Calculated properties

When an In atom (bonded to 5 O; to 6 O without the defect; 2.42 Å from the defect) at an O vacancy (charge 0; the missing O was bonded to 2 In and 2 Zn; nearest metals Zn at 1.7 Å, Zn at 1.8 Å, In at 2.4 Å, In at 2.7 Å and Zn at 2.7 Å) in amorphous phase of In-Ga-Zn-O with 5:1:3 cation stoichiometry is calculated with r2SCAN meta-GGA (remark: such values missed their lab check, which had only other elements; a learned potential made the glass), the ¹¹⁵In NQCC (C_Q) is 234 MHz and the η (EFG) is 0.54.

We ran HSE06 on r2SCAN+rVV10 geometries on polar Pca2₁ HfO2 containing Ba on 3.12% of cation sites together with compensating O-site vacancies on 1.56% of O sites ((001) thin film, in-plane biaxial strain -3%, one Hf31BaO63 quasirandom supercell, homogeneous ferroelectric switching along the polar/spacer layer-exchange path) and found that its calculated band gap E_g (at the transition state) is 5.7 eV.

We ran rev-vdW-DF2 on Al(CH3CH(CH2)CH3)(EtCp) adsorbed on Al-terminated RuAl(100) (remark: this method missed its lab check) and found that its formation energy relative to Al(s), CH4(g) and H2(g) is 8.22 eV.

We ran PBEsol ΔSCF on r2SCAN+rVV10 geometries on a C atom (bonded to 3 H and Ga; C-Ga 1.98 Å) of intact adsorbed GaMe3 on bare alpha-Al2O3 (0001) (surface coverage 0.73 nm⁻²) (remark: not checked against measurements; at best metastable, as a reacted form is lower) and found that its C 1s binding energy shift with respect to C bound to 3 H and one Ga in gaseous trimethylgallium is -0.48 eV.

When FeO(OH)⁺ → O⁺ + Fe(OH) in the gas phase is calculated with ωB97M-V//ωB97X-D3(BJ) (remark: not checked against measurements; the double hybrid and the other functionals disagree; a ground state's spin is unsure), the energy of dissociation at 0 K is 8.38 eV.

We ran HSE06 on r2SCAN geometries on an O atom (neighbours Ga at 1.80 Å (which has 5 O), Zn at 1.94 Å (4 O), Zn at 1.95 Å (4 O); H at 2.22 Å; 2.22 Å from the defect) at interstitial H (charge 0; as H on metal; nearest metals Zn at 2.0 Å, Zn at 2.1 Å, Ga at 2.8 Å, Zn at 2.9 Å and Ga at 3.0 Å) in amorphous phase of In-Ga-Zn-O with 2:2:1 cation stoichiometry (remark: a learned potential made the glass; this form is never the stable one in HSE06) and found that its local s spin magnetization inside the PAW sphere is 0.005 electrons and its p contribution to the atom's net spin in its projector augmented-wave (PAW) sphere is 0.092 electrons.

We ran r2SCAN meta-GGA on β-phase Ga2O3 (C2/m) at a doping level of 3.2×10²¹ cm⁻³ (Ti substituting for 8.33% of the Ga atoms) (periodic array of neutral dopants, site beside 6 O, at the undoped r2SCAN lattice, site symmetry m) (remark: not checked against measurements) and found that its mean nearest-neighbour distance of titanium is 2.046 Å, its d_min(Ti–NN) is 1.951 Å, its max. Ti NN distance is 2.135 Å, its Ti offset from the regular lattice position is 0.02 Å, its total spin moment per impurity is 0.98 μB and its mean undoped-host bond length at the substitution site is 1.998 Å.

We ran scalar-relativistic ωB97M-V on an isolated neutral Cu–In atom pair (lowest electronic state found, relative to the separated-atom limit) (remark: not checked against measurements) and found that its pair potential V(r) at r = 0.3 Å is 8852.5 eV, its pair potential V(r) at r = 0.35 Å is 5942.5 eV, its pair potential V(r) at r = 0.4 Å is 4143.9 eV, its pair potential V(r) at r = 0.45 Å is 2989.5 eV, its pair potential V(r) at r = 0.5 Å is 2138.8 eV and its pair potential V(r) at r = 0.6 Å is 1131.5 eV.

We ran B2GP-PLYP-D3(BJ)//ωB97X-D3(BJ) on the gas-phase dissociative ionization e⁻ + OsO3F2 → OsO2F2 + O⁺ + 2 e⁻ (remark: not checked against measurements) and found that its thermodynamic energy threshold E_thr at 0 K is 17.62 eV.

When the reaction Sn (second layer) + Si (top layer) → Sn (top layer) + Si (second layer) (direct exchange between the top two layers; the two bonded atoms swap places directly, with no adatom or vacancy to help) on Cl-covered Si(001)-2×1, strained by +1.5% in its plane (2.44 nm² cell) is calculated with transition-state theory on HSE06-D3(BJ)//r2SCAN+rVV10 (remark: not checked against measurements), the log10 of the rate constant in s⁻¹ at 400 °C is -12.5, the log10 of the rate constant in s⁻¹ at 600 °C is -6.6, the log10 of the rate constant in s⁻¹ at 800 °C is -2.8 and the log10 of the rate constant in s⁻¹ at 1000 °C is -0.2.

When aqueous [Cr(OH)4(H2O)2]⁻ (octahedral, quartet) is calculated with B3LYP-D4/C-PCM with 12 explicit outer waters, the mean Cr–OH bond distance is 1.972 Å, the average Cr–OH₂ bond length is 2.099 Å, the average number of H-bonds donated to outer-shell waters is 6.7 and the average number of HBs accepted from the outer solvating waters is 8.3.

We ran LAK on r2SCAN geometries on an O atom (bonded to 2 In and 1 Ga; 3.17 Å from the defect) at interstitial H (charge +1; as a hydroxyl; nearest metals Ga at 2.5 Å, Ga at 2.5 Å, In at 2.7 Å, In at 2.7 Å and In at 3.0 Å) in amorphous InGaZnO4 generated with a cooling rate of 3 K/ps (remark: such values missed their lab check; a learned potential made the glass) and found that its nuclear quadrupole coupling constant C_Q of ¹⁷O is 5.33 MHz.

When a surface O atom (bonded to H and Zr; accepting an H bond from O; 0.8 Å above the adsorbate-free surface's top heavy atom) beside intact adsorbed MeOH on hydroxylated monoclinic ZrO2(-111) surface (4.5 bridging OH/nm²) (surface coverage 0.75 nm⁻²) is calculated with HSE06 ΔSCF on r2SCAN+rVV10 geometries (remark: its lab check passed, but had no case like this; a bond of the surface opens), the binding energy E_b of the oxygen 1s level with respect to the vacuum level of the surface without adsorbates (calibrated to one measured line) is 535.84 eV and the O 1s CLS relative to the substrate component is 1.21 eV.

We ran r2SCAN-D4//ωB97X-D3(BJ) on the gas-phase dissociative electron attachment e⁻ + GaMeBr → GaMe + Br⁻ (remark: not checked against measurements) and found that its thermodynamic energy threshold E_thr at 0 K is -0.68 eV.

We ran DD-r2SCAN on Rh incorporated on the Si sublattice (RhSi) in 4H-silicon carbide (energetically preferred configuration in each charge state) (remark: not checked against measurements) and found that its lowest eigenvalue of the elastic dipole tensor in charge state 0 (positive for lattice expansion) is 4.9 eV, its intermediate eigenvalue of the elastic dipole tensor in charge state 0 (positive for lattice expansion) is 4.9 eV and its elastic dipole tensor, max. principal value (q = 0, > 0 for expansion) is 13.2 eV.

We ran harmonic transition-state theory on RPBE//rev-vdW-DF2 on the reaction dmap* + H2O* → Hdmap* + OH* on Ni(111) (Hdmap: 1-dimethylamino-2-propanol, dmap: 1-dimethylamino-2-propoxide) and found that its log10 of the forward rate constant in s⁻¹ at 200 °C, per site at unit coverages is 7.0, its log10 of the forward rate constant in s⁻¹ at 300 °C, per site at unit coverages is 7.7, its log10 of the forward rate constant in s⁻¹ at 400 °C, per site at unit coverages is 8.2 and its lg(k_rev/s⁻¹) at 300 °C, site-normalised, unit coverages is 10.3.